Relaxed structures from a DFT study of interstitial O near the interface of amorphous HfO2 on amorphous In2O3

They can include metastable forms and reference structures, such as a clean host or a free molecule. Learned potentials proposed many of the starting structures, and made any amorphous part.

A periodic cell (Hf80In104O317, charge +1, net moment 1 μB), relaxed in HSE06:
501
Lattice="11 11 0 -11 11 0 0 0 26.2338" pbc="T T T"
O -0.1 9.445 0.005
O -0.127 20.51 0.043
Hf -3.259 8.089 0.239
Hf 7.696 8.151 0.249
Hf -5.508 5.537 0.328
O -1.465 7.133 0.295
O -5.218 9.454 0.279
O 5.812 9.51 0.263
O -0.028 15.459 0.315
O 0.039 4.551 0.391
Hf -5.347 16.457 0.432
O -1.491 18.224 0.354
In 1.857 5.662 0.53
O 3.94 6.404 0.542
In -1.155 11.152 0.618
In 9.832 11.258 0.643
O 1.048 11.812 0.571
O -9.956 11.865 0.578
O 3.78 17.459 0.582
O -3.282 11.77 0.71
In 1.698 16.649 0.682
O 7.729 11.873 0.76
O 2.73 3.663 1.021
O 2.691 14.65 1.004
O -8.287 9.681 1.136
O 2.795 9.686 1.115
In 4.281 8.281 1.342
In 0.761 2.914 1.44
In -6.746 8.32 1.361
In -5.33 11.318 1.369
In 5.71 11.37 1.398
In 0.72 13.861 1.415
O -4.549 7.163 1.609
O -7.245 12.274 1.607
O 3.766 12.288 1.616
O 6.385 7.263 1.655
O -2.326 9.309 1.685
O 8.633 9.372 1.706
O -1.1 1.982 1.928
In -0.229 8.262 1.894
O -1.125 12.861 1.917
In -3.083 13.677 1.861
O -2.773 15.93 1.865
In -0.318 19.373 1.927
O 1.576 7.198 2.033
In 7.931 13.868 2.031
O 5.547 15.66 2.112
O 1.374 18.171 2.205
O -5.424 15.668 2.266
In 2.095 11.152 2.448
In -8.912 11.168 2.465
O -4.925 13.015 2.545
O 6.097 13.053 2.628
In -6.831 14.104 2.694
In 4.192 14.112 2.671
O 0.938 15.649 2.81
O 0.989 4.736 2.922
O -2.721 4.758 2.921
O 0.28 10.056 3.028
O -2.681 16.471 3.042
O 0.197 21.202 3.084
O 1.356 1.967 3.31
O -5.351 10.263 3.274
O 5.619 10.255 3.273
O 1.279 12.922 3.315
In -4.401 5.969 3.407
O 4.24 7.535 3.426
O -6.781 7.668 3.375
In -3.485 9.33 3.359
In 7.488 9.309 3.373
In -0.866 5.294 3.615
In 6.024 6.253 3.585
In 2.276 6.461 3.807
O -0.863 7.39 3.753
In 2.473 17.514 3.823
In -0.562 16.558 3.892
O -0.941 18.628 3.882
In -0.731 1.462 3.951
In -0.825 12.596 3.987
O -2.829 13.397 3.995
O 8.232 13.075 4.11
O 3.472 4.578 4.186
O 3.45 15.583 4.159
O -3.724 7.646 4.415
O 7.076 7.737 4.542
O -8.36 10.587 4.538
O 2.675 10.609 4.527
In -4.683 12.096 4.53
In 6.315 12.028 4.575
O -6.651 13.092 4.635
O 4.32 13.106 4.638
In 1.574 14.602 4.615
In 1.566 3.624 4.671
O -0.572 3.429 4.808
O -3.006 10.727 4.816
O -0.592 14.53 4.837
In 4.218 9.125 4.879
In -6.764 9.159 4.856
In 0.789 9.628 5.011
O 7.901 10.538 4.972
In 0.738 20.564 5.038
O 2.231 8.073 5.267
O 2.242 19.059 5.335
O -4.599 5.091 5.374
O -4.653 16.138 5.428
O 1.114 16.624 5.425
In -2.698 3.581 5.582
O 1.259 5.607 5.589
In -1.986 7.507 5.625
In -2.746 14.712 5.635
O -0.296 0.488 5.707
O -1.79 5.478 5.669
O -0.324 11.535 5.663
O -1.817 16.587 5.732
In -2.143 18.612 5.682
In -6.238 14.804 5.822
In 4.791 14.807 5.796
In -7.809 11.921 6.139
In 3.194 11.944 6.132
O -5.902 10.793 6.152
O 5.077 10.785 6.175
O -4.32 13.462 6.216
O 6.653 13.457 6.228
O 1.817 2.57 6.433
O -0.656 8.953 6.413
O 1.8 13.6 6.418
O -0.671 19.936 6.515
O -6.348 8.027 6.628
In -2.022 10.581 6.635
O 4.607 8.007 6.653
In 8.99 10.611 6.698
In -0.25 4.945 7.017
In 2.582 6.774 6.987
In 2.662 17.849 7.047
In -4.965 6.411 7.12
O -3.38 7.905 7.139
In -0.26 15.984 7.052
O 4.136 5.278 7.241
In 5.957 6.409 7.244
O 7.55 7.922 7.25
O 4.175 16.316 7.174
O -6.795 13.425 7.446
O 4.195 13.436 7.442
O -1.402 14.163 7.437
In 0.338 1.601 7.548
O -1.376 3.125 7.453
In 0.322 12.616 7.521
O -9.108 10.95 7.635
O 1.874 10.962 7.609
In -5.282 9.405 7.903
In 5.712 9.396 7.913
In -5.016 12.421 7.857
In 5.97 12.424 7.877
O -3.604 10.812 8.017
O 1.546 5.04 8.149
O 7.387 10.826 8.079
O 1.589 16.112 8.065
O -0.936 6.466 8.279
O -0.889 11.137 8.369
O 10.119 11.144 8.422
O -0.916 17.482 8.354
O 1.643 7.729 8.544
In 2.94 14.664 8.533
In 2.955 3.651 8.568
O -3.729 5.18 8.584
In 0.386 9.342 8.587
O -3.737 16.184 8.616
O 1.679 18.749 8.6
In 0.358 20.322 8.613
O -6.305 11.014 8.984
O 4.691 11.017 9.002
In -2.727 7.203 9.054
O -5.042 7.693 9.074
O 5.885 7.692 9.125
In -2.721 18.195 9.107
O 1.508 13.211 9.345
O 1.507 2.201 9.376
In -2.308 3.516 9.366
In -2.301 14.508 9.369
In -8.344 11.382 9.618
In 2.662 11.399 9.607
O -4.38 13.401 9.593
O 6.598 13.414 9.605
In 0.664 6.099 9.696
O -1.422 8.892 9.67
In 0.716 17.085 9.72
O -1.443 19.898 9.71
O -0.509 15.347 9.922
O -0.565 4.39 9.998
In -2.382 10.818 9.984
In 8.603 10.828 10.018
O 4.036 15.287 10.126
O 4.054 4.224 10.179
In -4.96 15.489 10.195
In 6.031 15.511 10.156
O -9.633 10.007 10.449
O 1.393 10 10.422
O -1.693 1.827 10.638
O -1.682 12.818 10.625
O -4.317 10.021 10.737
O 6.664 10.025 10.806
In -5.402 11.816 10.85
In 5.587 11.833 10.872
In 0.357 2.927 11.104
O -3.065 7.325 11.144
In -5.314 8.025 11.136
In 0.36 13.908 11.094
O -7.421 7.464 11.246
In 5.665 8.014 11.179
O -3.079 18.327 11.18
O -3.19 4.268 11.307
O 3.567 7.435 11.279
O -7.368 12.135 11.332
O 3.617 12.181 11.325
O -3.159 15.268 11.306
O 0.459 7.178 11.428
O 0.459 18.186 11.44
O 1.663 4.759 11.542
O 1.664 15.787 11.508
O -5.262 5.93 11.695
O 5.739 5.906 11.732
In -1.308 8.288 11.792
In -1.31 19.29 11.821
In 1.995 8.614 11.856
In 3.661 16.451 11.944
In 1.999 19.62 11.859
In 3.652 5.425 11.966
O -1.969 10.293 12.049
O 9.029 10.296 12.078
In -2.721 13.59 12.435
In 8.279 13.602 12.441
O -4.241 12.166 12.475
O 6.753 12.183 12.494
O 0.978 1.624 12.729
In -3.333 5.896 12.704
O 0.973 12.62 12.721
In -3.327 16.887 12.729
O -0.766 3.7 12.875
In 0.224 5.529 12.945
O -0.759 14.704 12.852
In 0.233 16.533 12.945
In -7.936 13.211 13.037
In 3.057 13.243 13.046
O -5.177 8.721 13.144
O -6.573 14.71 13.115
O 4.437 14.732 13.089
O 5.825 8.704 13.182
In -3.789 10.262 13.239
In 7.198 10.264 13.237
O 0.201 9.07 13.268
In -0.515 11.004 13.326
In 10.507 11.021 13.315
O 0.199 20.075 13.294
O -1.501 6.807 13.371
O -1.493 17.799 13.383
O -7.893 9.102 13.544
O 3.107 9.109 13.535
O -1.715 12.584 14.003
O 9.286 12.582 14.012
O 3.976 17.114 14.142
O 1.585 3.968 14.246
O 3.985 6.095 14.166
O -3.812 14.453 14.162
O 7.194 14.466 14.171
O 1.599 14.963 14.213
O -4.273 6.009 14.541
Hf 0.131 2.676 14.608
O -7.346 12.015 14.609
O 3.661 12.029 14.6
Hf 0.131 13.679 14.589
O -4.25 16.99 14.57
O 0.783 6.464 14.729
Hf -6.483 8.12 14.696
Hf 4.5 8.114 14.712
O -2.252 9.318 14.656
O 8.733 9.279 14.691
O 0.785 17.457 14.732
In -8.75 10.436 14.847
In 2.253 10.453 14.825
Hf -5.597 15.326 14.8
Hf 5.407 15.331 14.784
O 0.521 0.563 15.121
Hf -0.559 8.045 15.108
O -4.095 11.364 15.146
O 6.912 11.359 15.149
O 0.52 11.573 15.111
Hf -0.555 19.045 15.127
Hf 2.429 5.515 15.52
Hf 2.44 16.529 15.511
Hf -3.052 13.213 15.615
Hf 7.949 13.216 15.617
O -1.318 14.642 15.645
O -1.316 3.642 15.661
O 1.188 8.866 15.71
O 1.203 19.843 15.733
O -4.812 8.42 15.791
O 6.145 8.395 15.832
O 3.604 3.876 15.935
O 3.605 14.884 15.915
O -7.124 9.765 16.071
O 3.862 9.773 16.065
Hf -6.066 11.632 16.2
Hf 4.939 11.629 16.195
O -1.776 6.529 16.254
O 3.318 7.213 16.313
O -5.09 13.61 16.266
O 5.91 13.608 16.261
O -1.759 17.538 16.267
O 3.347 18.212 16.311
Hf -3.845 6.835 16.419
Hf -3.845 17.838 16.434
Hf -2.916 10.072 16.477
Hf 8.102 10.083 16.487
O 0.904 2.455 16.607
O -1.845 11.823 16.578
O 9.156 11.839 16.589
O 0.906 13.473 16.586
O -5.28 5.358 16.674
O -5.285 16.357 16.693
O -0.978 9.318 16.883
O -0.944 20.375 16.909
Hf -1.605 4.746 17.295
Hf -1.601 15.747 17.285
Hf 0.104 0.773 17.4
O 1.753 5.067 17.374
Hf 2.25 8.539 17.377
Hf 0.107 11.795 17.385
O 1.761 16.079 17.365
Hf 2.276 19.528 17.397
O -2.958 3.241 17.473
O -4.744 10.711 17.468
O 6.263 10.714 17.471
O -2.956 14.24 17.467
Hf 2.585 3.133 17.648
O -7.329 12.175 17.631
O 3.673 12.175 17.622
Hf 2.584 14.147 17.635
O 7.835 8.376 17.746
O -3.199 8.364 17.751
O -9.463 10.422 17.878
O 1.513 10.429 17.872
Hf -4.754 14.992 17.997
Hf 6.243 14.994 17.986
O 0.661 7.489 18.138
O -3.359 5.62 18.239
O -3.348 16.617 18.243
O 0.667 18.498 18.153
O -6.59 14.447 18.57
O 4.408 14.45 18.551
O -0.382 4.449 18.79
Hf -1.099 8.601 18.803
O -2.513 10.358 18.805
O 8.493 10.367 18.825
O -0.378 15.448 18.774
Hf -1.084 19.614 18.819
O 1.514 12.687 18.928
O -0.897 1.534 19.048
O 1.513 1.677 18.952
O -0.9 12.536 19.029
Hf -4.428 9.657 19.111
Hf 6.583 9.662 19.113
O -7.819 9.046 19.209
O 3.18 9.043 19.176
Hf 1.219 5.82 19.368
O -5.166 7.833 19.415
O 5.855 7.827 19.377
Hf -8.071 11.152 19.378
Hf 2.934 11.152 19.36
Hf 1.212 16.826 19.372
O 2.142 3.892 19.641
O 3.151 6.276 19.588
O 2.145 14.897 19.626
O 3.137 17.297 19.585
O -1.961 7.184 19.911
O -6.023 10.719 19.904
O 4.978 10.697 19.91
O -1.946 18.19 19.919
Hf 0.252 2.917 20.133
Hf 0.254 13.916 20.118
O -4.847 15.446 20.092
O 6.143 15.447 20.08
Hf -3.862 6.381 20.228
O -0.501 9.868 20.241
Hf -3.845 17.386 20.231
O -0.495 20.871 20.268
Hf -2.039 11.562 20.42
Hf 8.965 11.566 20.44
Hf -6.982 7.675 20.543
Hf 4.041 7.679 20.501
Hf 4.108 14.64 20.523
Hf -6.896 14.651 20.54
O -3.777 12.767 20.613
O 7.227 12.765 20.616
O 0.496 7.389 20.654
O 0.504 18.401 20.677
O -7.325 12.684 20.799
O 3.683 12.675 20.776
O -3.802 10.202 21.048
O 7.201 10.205 21.062
O 0.294 4.881 21.19
O -9.063 10.72 21.226
O 1.936 10.726 21.194
O 0.294 15.886 21.173
O -1.383 2.436 21.349
O -2.568 5.105 21.292
O -1.376 13.42 21.329
O -2.56 16.108 21.307
O -5.533 6.63 21.531
O 5.494 6.652 21.508
Hf -5.359 11.746 21.529
Hf 5.645 11.741 21.533
Hf 0.85 9.073 21.721
Hf -1.091 6.496 21.841
Hf -3.562 14.469 21.832
Hf 7.444 14.464 21.839
Hf 0.848 20.068 21.766
Hf -1.09 17.51 21.86
O 1.114 2.448 21.999
O 3.216 4.685 22.006
O -3.197 7.541 22.024
O 2.784 8.061 22.027
O 1.123 13.436 21.971
O 3.216 15.683 21.976
O -3.185 18.546 22.037
O 5.384 13.819 22.14
O 2.779 19.041 22.093
O -5.612 13.823 22.153
O -1.666 11.061 22.365
O 9.335 11.08 22.388
O -0.981 8.479 22.646
O -6.733 10.906 22.732
O 4.272 10.907 22.731
O -0.985 19.484 22.675
Hf -8.507 12.05 22.814
Hf 2.502 12.04 22.799
Hf -2.949 9.498 22.875
Hf 8.05 9.524 22.898
Hf 1.334 4.417 23.017
Hf 1.334 15.413 22.994
O -4.548 4.754 23.2
O 0.68 6.43 23.194
O -4.538 15.76 23.221
O 0.665 17.419 23.204
Hf -0.756 1.745 23.286
Hf -0.737 12.714 23.256
Hf -4.538 6.772 23.397
Hf 6.466 6.787 23.401
O -4.211 11.261 23.496
O 6.788 11.285 23.528
O -2.774 13.7 23.48
O 8.223 13.73 23.503
O -4.854 8.803 23.633
Hf 4.43 15.368 23.632
O 6.161 8.813 23.651
Hf -6.556 15.384 23.662
O 1.159 9.001 23.816
O 0.851 11.548 23.801
O -10.163 11.55 23.817
O -7.982 13.798 23.842
O 3.017 13.783 23.817
O -1.733 6.228 23.923
O 4.545 6.429 23.936
O -0.237 14.585 23.941
O 1.135 19.976 23.881
O -0.222 3.608 24.004
Hf 2.622 7.293 23.985
O -1.752 17.225 23.954
O 4.561 17.405 24.043
Hf 2.587 18.258 24.062
O 2.511 5.204 24.512
Hf -5.998 10.258 24.532
Hf 5.041 10.3 24.545
O 2.509 16.18 24.472
Hf -0.511 7.831 24.686
Hf -0.549 18.828 24.74
O -2.429 8.955 24.802
O 8.565 8.975 24.821
O 3.522 8.895 24.92
O -7.852 11.42 24.873
O 3.161 11.417 24.877
O -7.51 8.894 24.96
O -1.604 12.04 25.006
O 9.372 12.081 25.021
Hf -3.543 12.633 25.026
Hf 7.453 12.744 25.108
In -1.6 15.59 25.236
In -1.552 4.687 25.325
O -4.116 6.53 25.427
Hf 1.796 10.076 25.54
O 4.972 14.885 25.538
O -4.113 17.548 25.456
O 1.291 7.327 25.595
Hf -9.246 10.121 25.55
O -5.512 12.091 25.565
O 5.496 12.136 25.588
O -6.021 14.904 25.576
O 1.227 18.262 25.654
In -7.44 13.232 25.888
In 3.546 13.235 25.883
O -3.168 14.446 26.074
O -3.089 3.539 26.172

A periodic cell (Hf80In104O317), relaxed in HSE06:
501
Lattice="11 11 0 -11 11 0 0 0 26.2338" pbc="T T T"
O -0.104 9.465 0.023
O -0.127 20.503 0.025
Hf -3.277 8.107 0.24
Hf 7.708 8.129 0.241
Hf -5.487 5.532 0.332
O -1.478 7.154 0.296
O -5.214 9.467 0.282
O 5.815 9.502 0.255
Hf -5.458 16.511 0.349
O -1.486 18.19 0.311
O 0.003 4.546 0.4
O 0 15.5 0.375
O 3.853 6.478 0.513
In 1.799 5.679 0.578
In -1.158 11.179 0.609
In 9.827 11.243 0.639
O 1.089 11.818 0.557
O -9.963 11.858 0.578
O 3.812 17.47 0.553
O -3.271 11.809 0.726
O 7.731 11.867 0.747
In 1.743 16.681 0.662
O 2.703 3.675 1.001
O 2.711 14.661 0.992
O -8.259 9.714 1.112
O 2.796 9.684 1.123
In 0.75 2.905 1.432
In -6.755 8.322 1.384
In 4.305 8.307 1.386
In -5.304 11.352 1.382
In 5.722 11.366 1.391
In 0.762 13.867 1.401
O -4.545 7.163 1.616
O 6.398 7.234 1.629
O -7.237 12.295 1.609
O 3.782 12.289 1.609
O -2.345 9.311 1.698
O 8.64 9.363 1.684
O -1.11 1.969 1.928
In -0.267 8.301 1.915
O -1.068 12.87 1.883
In -3.037 13.733 1.938
In -0.31 19.349 1.917
In 7.932 13.878 2.03
O 1.521 7.222 2.071
O 5.558 15.638 2.105
O -5.5 15.691 2.14
O 1.45 18.257 2.124
O -2.34 15.706 2.382
In -8.91 11.168 2.46
In 2.119 11.155 2.453
O 6.108 13.042 2.625
O -4.901 13.053 2.577
In -6.808 14.106 2.693
In 4.192 14.097 2.69
O 0.985 4.744 2.914
O -2.712 4.771 2.904
O 1.056 15.772 2.869
O 0.251 10.124 3.056
O 0.203 21.166 3.087
O 5.617 10.224 3.241
O 1.337 1.96 3.304
O -5.363 10.253 3.251
O 1.347 12.959 3.291
In -4.422 5.934 3.416
O 4.251 7.509 3.422
O -6.806 7.626 3.375
In -3.527 9.266 3.36
In 7.494 9.29 3.357
In -0.866 5.314 3.622
In 6.083 6.175 3.557
O -3.132 15.927 3.589
In -0.757 16.408 3.671
O -1.046 18.466 3.742
In 2.294 6.455 3.808
O -0.897 7.419 3.766
In 2.385 17.483 3.799
In -0.732 12.498 3.94
In -0.747 1.478 3.96
O -2.762 13.076 4.039
O 8.229 13.106 4.114
O 3.472 4.561 4.179
O 3.492 15.545 4.172
O -3.767 7.592 4.431
O 7.063 7.728 4.522
O -8.345 10.598 4.523
O 2.682 10.582 4.517
In -4.665 12.036 4.546
In 6.324 12.018 4.571
O -6.643 13.079 4.644
O 4.351 13.056 4.648
In 1.574 14.633 4.642
In 1.569 3.616 4.664
O -0.594 14.495 4.717
O -0.567 3.443 4.818
In -6.796 9.114 4.857
In 4.231 9.088 4.882
O -3.108 10.524 4.935
O 7.91 10.553 4.931
In 0.792 9.606 5.027
In 0.769 20.607 5.055
O 2.234 8.059 5.272
O 2.222 19.07 5.303
O -4.589 5.046 5.393
In -2.752 14.693 5.447
O -4.745 16.191 5.509
O 1.247 16.605 5.546
In -2.714 3.592 5.599
O 1.267 5.599 5.587
In -2.018 7.52 5.632
In -2.143 18.526 5.627
O -0.307 0.484 5.703
O -1.793 5.489 5.666
O -0.3 11.494 5.674
In -6.245 14.791 5.84
In 4.786 14.772 5.808
O -1.749 16.534 5.75
In -7.794 11.917 6.132
In 3.197 11.913 6.129
O 5.083 10.739 6.172
O -5.91 10.766 6.155
O 6.662 13.425 6.244
O -4.312 13.485 6.191
O 1.818 2.556 6.426
O -0.643 8.921 6.443
O 1.806 13.559 6.399
O -0.691 19.894 6.438
O -6.361 7.989 6.62
O 4.585 7.981 6.674
In -2.005 10.567 6.653
In 8.98 10.553 6.677
In -0.253 4.938 7.002
In 2.579 6.756 6.997
In 2.604 17.761 6.989
In -4.987 6.388 7.13
In -0.242 15.972 7.054
O -3.402 7.886 7.153
O 7.566 7.901 7.226
O 4.173 16.27 7.202
O 4.098 5.247 7.294
In 5.943 6.391 7.262
O -1.322 14.13 7.449
In 0.335 1.585 7.54
O -1.377 3.119 7.457
In 0.326 12.61 7.531
O -6.79 13.4 7.46
O 4.194 13.396 7.455
O -9.11 10.928 7.61
O 1.884 10.938 7.617
In -4.991 12.419 7.838
In -5.279 9.386 7.872
In 5.716 9.375 7.9
In 5.978 12.399 7.886
O -3.599 10.806 8.042
O 7.394 10.798 8.074
O 1.579 16.047 8.136
O 1.517 5.009 8.158
O -0.955 6.436 8.291
O -0.877 11.117 8.382
O 10.125 11.104 8.396
O -0.907 17.462 8.372
In 2.96 3.65 8.569
O -3.737 5.163 8.594
O 1.635 7.703 8.555
In 0.386 9.323 8.587
In 2.961 14.635 8.558
O -3.728 16.172 8.643
O 1.673 18.713 8.559
In 0.368 20.29 8.6
O -6.29 10.998 8.977
O 4.701 10.991 9.01
In -2.739 7.19 9.061
O -5.047 7.693 9.083
O 5.902 7.683 9.124
In -2.716 18.179 9.093
In -2.284 14.51 9.345
O 1.509 2.179 9.37
In -2.305 3.508 9.366
O 1.513 13.187 9.364
In -8.33 11.361 9.591
In 2.667 11.376 9.608
O -4.368 13.387 9.585
O 6.606 13.393 9.612
In 0.645 6.082 9.698
O -1.425 8.873 9.677
In 0.715 17.072 9.733
O -1.433 19.882 9.706
O -0.576 4.38 10.031
In -2.375 10.808 9.986
In 8.615 10.81 10.005
O -0.538 15.364 10.003
O 4.058 4.184 10.199
O 4.047 15.239 10.164
In -4.955 15.464 10.203
In 6.035 15.492 10.169
O -9.615 9.983 10.428
O 1.393 9.981 10.427
O -1.686 1.81 10.63
O -1.678 12.81 10.624
O -4.309 10.008 10.783
O 6.677 10.012 10.819
In -5.392 11.806 10.83
In 5.593 11.816 10.874
In 0.366 2.909 11.1
In -5.318 8.014 11.141
In 0.357 13.892 11.099
O -3.067 7.312 11.154
In 5.674 7.999 11.178
O -3.076 18.317 11.177
O -3.189 4.255 11.315
O -7.421 7.448 11.255
O 3.573 7.425 11.279
O -7.363 12.105 11.32
O 3.622 12.152 11.333
O -3.164 15.253 11.318
O 0.461 7.162 11.435
O 0.47 18.177 11.45
O 1.667 4.74 11.547
O 1.674 15.765 11.534
O -5.261 5.917 11.705
O 5.738 5.894 11.733
In -1.307 8.275 11.796
In -1.306 19.277 11.814
In 1.997 8.598 11.856
In 2.005 19.613 11.857
In 3.653 5.412 11.962
In 3.663 16.437 11.955
O -1.962 10.285 12.052
O 9.039 10.286 12.071
In -2.717 13.578 12.431
In 8.285 13.587 12.438
O -4.253 12.17 12.473
O 6.754 12.175 12.499
O 0.988 1.614 12.733
In -3.332 5.884 12.711
O 0.975 12.606 12.729
In -3.323 16.874 12.724
O -0.764 3.682 12.877
In 0.225 5.514 12.948
O -0.758 14.688 12.873
In 0.232 16.517 12.945
In -7.919 13.183 13.014
In 3.059 13.229 13.039
O -6.58 14.698 13.121
O 4.438 14.717 13.105
O -5.177 8.703 13.156
O 5.822 8.697 13.182
In -3.798 10.257 13.218
In 7.203 10.253 13.228
O 0.2 9.06 13.276
In -0.514 10.995 13.331
In 10.504 11.008 13.321
O 0.201 20.066 13.293
O -1.499 6.794 13.376
O -1.491 17.791 13.383
O -7.892 9.097 13.545
O 3.105 9.098 13.538
O -1.72 12.572 14.006
O 9.285 12.57 14.013
O 3.979 17.103 14.149
O 3.986 6.089 14.167
O -3.814 14.448 14.165
O 7.196 14.459 14.172
O 1.599 14.952 14.23
O 1.569 3.98 14.256
Hf 0.133 2.669 14.604
O -4.268 6 14.551
O -7.344 12.006 14.605
O 3.658 12.021 14.602
Hf 0.131 13.669 14.595
O -4.249 16.986 14.566
O 0.786 6.47 14.725
Hf -6.484 8.11 14.699
Hf 4.501 8.107 14.71
O -2.256 9.305 14.66
O 8.733 9.276 14.684
O 0.785 17.449 14.732
In -8.751 10.432 14.844
In 2.252 10.445 14.826
Hf -5.599 15.321 14.797
Hf 5.409 15.322 14.791
O 0.521 0.557 15.123
Hf -0.556 8.041 15.111
O -4.098 11.355 15.142
O 6.909 11.351 15.149
O 0.518 11.563 15.118
Hf -0.555 19.036 15.122
Hf 2.427 5.515 15.518
Hf 2.437 16.518 15.513
Hf -3.056 13.207 15.613
Hf 7.948 13.207 15.615
O -1.317 3.631 15.659
O 1.191 8.861 15.718
O -1.318 14.631 15.652
O 1.2 19.839 15.729
O -4.822 8.411 15.804
O 6.148 8.393 15.828
O 3.599 3.873 15.933
O 3.607 14.877 15.925
O -7.129 9.759 16.074
O 3.862 9.768 16.068
Hf -6.066 11.625 16.198
Hf 4.936 11.625 16.195
O -1.772 6.526 16.256
O 3.322 7.21 16.315
O -5.095 13.602 16.265
O 5.909 13.602 16.262
O -1.762 17.53 16.265
O 3.341 18.204 16.314
Hf -3.845 6.832 16.424
Hf -3.846 17.832 16.43
Hf -2.914 10.068 16.473
Hf 8.096 10.074 16.483
O 0.903 2.451 16.605
O -1.849 11.821 16.581
O 9.153 11.829 16.589
O 0.905 13.461 16.595
O -5.281 5.354 16.683
O -5.287 16.353 16.689
O -0.971 9.331 16.888
O -0.952 20.359 16.902
Hf -1.605 4.741 17.29
Hf -1.605 15.74 17.285
Hf 0.102 0.771 17.399
O 1.748 5.066 17.371
Hf 2.258 8.536 17.383
Hf 0.102 11.784 17.39
O 1.756 16.07 17.365
Hf 2.273 19.525 17.391
O -2.96 3.236 17.471
O -4.742 10.71 17.468
O 6.259 10.71 17.47
O -2.961 14.235 17.467
Hf 2.58 3.133 17.642
O -7.332 12.169 17.627
O 3.67 12.17 17.623
Hf 2.583 14.138 17.638
O -3.189 8.366 17.749
O 7.827 8.37 17.746
O -9.471 10.419 17.877
O 1.514 10.424 17.88
Hf -4.757 14.988 17.993
Hf 6.244 14.99 17.991
O 0.661 7.49 18.139
O 0.665 18.491 18.143
O -3.354 5.617 18.24
O -3.353 16.614 18.24
O -6.593 14.44 18.561
O 4.408 14.443 18.555
O -0.385 4.449 18.785
Hf -1.093 8.607 18.808
O -2.511 10.359 18.812
O 8.49 10.363 18.82
O -0.381 15.447 18.775
Hf -1.085 19.61 18.815
O 1.51 1.676 18.949
O 1.513 12.682 18.938
O -0.901 1.537 19.044
O -0.902 12.537 19.034
Hf -4.425 9.661 19.113
Hf 6.579 9.662 19.113
O -7.819 9.047 19.2
O 3.181 9.045 19.187
Hf 1.213 5.823 19.367
O -5.162 7.834 19.4
O 5.846 7.831 19.387
Hf -8.071 11.151 19.375
Hf 2.931 11.152 19.368
Hf 1.211 16.823 19.367
O 2.139 3.892 19.633
O 3.143 6.285 19.579
O 2.143 14.896 19.627
O 3.137 17.296 19.575
O -1.958 7.188 19.91
O -6.023 10.713 19.91
O 4.978 10.707 19.908
O -1.954 18.188 19.911
Hf 0.249 2.918 20.129
Hf 0.253 13.918 20.122
O -4.856 15.449 20.083
O 6.143 15.451 20.08
Hf -3.858 6.386 20.226
O -0.498 9.873 20.248
Hf -3.852 17.385 20.227
O -0.496 20.875 20.257
Hf -2.04 11.566 20.426
Hf 8.96 11.569 20.434
Hf -6.979 7.676 20.528
Hf 4.032 7.676 20.513
Hf -6.899 14.645 20.529
Hf 4.105 14.643 20.525
O -3.779 12.768 20.608
O 7.224 12.771 20.61
O 0.496 7.398 20.655
O 0.496 18.402 20.66
O -7.329 12.682 20.793
O 3.677 12.679 20.782
O -3.801 10.208 21.052
O 7.2 10.211 21.056
O 0.292 4.887 21.182
O -9.066 10.724 21.218
O 1.935 10.726 21.205
O 0.291 15.888 21.173
O -1.389 2.442 21.343
O -2.567 5.112 21.293
O -1.383 13.433 21.33
O -2.563 16.11 21.295
O -5.528 6.64 21.519
O 5.483 6.645 21.514
Hf -5.357 11.745 21.537
Hf 5.643 11.746 21.534
Hf 0.85 9.074 21.736
Hf 0.847 20.071 21.75
Hf -1.093 6.506 21.844
Hf -3.558 14.469 21.829
Hf 7.444 14.47 21.836
Hf -1.094 17.509 21.851
O 1.108 2.448 21.991
O 3.211 4.691 21.983
O -3.197 7.553 22.021
O 2.783 8.052 22.047
O 1.114 13.446 21.98
O 3.21 15.688 21.973
O -3.189 18.55 22.023
O -5.617 13.825 22.143
O 5.384 13.824 22.138
O 2.777 19.047 22.068
O -1.666 11.075 22.37
O 9.335 11.085 22.381
O -0.984 8.488 22.651
O -6.735 10.911 22.735
O 4.271 10.911 22.728
O -0.988 19.49 22.659
Hf 2.497 12.046 22.806
Hf -8.508 12.052 22.81
Hf -2.952 9.519 22.886
Hf 8.047 9.528 22.891
Hf 1.331 4.423 23.01
Hf 1.328 15.421 23.002
O -4.548 4.764 23.193
O 0.672 6.435 23.191
O -4.539 15.761 23.201
O 0.667 17.431 23.189
Hf -0.757 1.75 23.282
Hf -0.748 12.738 23.266
Hf -4.536 6.783 23.391
Hf 6.475 6.785 23.396
O -4.215 11.276 23.505
O 6.79 11.287 23.52
O -2.78 13.703 23.476
O 8.222 13.736 23.501
O -4.849 8.813 23.641
O 6.154 8.813 23.632
Hf -6.56 15.38 23.63
Hf 4.43 15.38 23.628
O 1.151 9.004 23.834
O -10.163 11.562 23.818
O 0.844 11.562 23.806
O -7.99 13.802 23.822
O 3.016 13.793 23.816
O -1.743 6.237 23.923
O -1.749 17.232 23.936
O 1.138 19.993 23.855
O -0.227 3.615 23.996
O 4.561 6.417 23.979
Hf 2.616 7.289 24.013
O -0.238 14.607 23.974
O 4.558 17.418 24.011
Hf 2.595 18.275 24.039
O 2.509 5.204 24.491
Hf -5.986 10.276 24.544
Hf 5.038 10.294 24.542
O 2.51 16.194 24.471
Hf -0.525 7.841 24.696
Hf -0.542 18.841 24.716
O -2.427 8.974 24.808
O 8.561 8.974 24.809
O -7.508 8.909 24.935
O 3.515 8.907 24.915
O -7.85 11.436 24.873
O 3.164 11.423 24.869
O -1.615 12.058 25.004
O 9.375 12.085 25.017
Hf -3.543 12.691 25.062
Hf 7.453 12.742 25.103
In -1.568 4.688 25.314
In -1.58 15.656 25.3
O -4.116 6.539 25.422
O -4.109 17.544 25.437
Hf -9.242 10.125 25.542
O -6.032 14.893 25.535
O 4.979 14.893 25.526
O 1.266 7.315 25.602
Hf 1.796 10.093 25.55
O -5.507 12.108 25.575
O 5.498 12.133 25.58
O 1.237 18.279 25.621
In -7.447 13.245 25.886
In 3.559 13.238 25.88
O -3.127 14.488 26.104
O -3.103 3.541 26.168
